First-principles data

mixed H/As-terminated Si(111) (H:As = 2:1) was studied in VASP (HSE06), where its ionization potential equals 5.20 eV and its E_ea equals 4.03 eV.
CN/F/P-terminated 3C-SiC(111) (C face, θ = 1/3 each) was studied in VASP (HSE06), where its ionization potential equals 9.93 eV and its E_ea equals 7.68 eV.
diamond (111) with mixed Cl/F/H termination (1/3 ML each) under +2% strain was studied in our DFT code (r2SCAN), where its ionization potential equals 6.25 eV and its E_ea equals 2.00 eV.
Within our DFT code (r2SCAN), Si(111) with mixed As/CH₃/Sb termination (1/3 ML each) under +1.4% strain is found to have an ionization potential of 4.64 eV and an E_ea of 3.98 eV.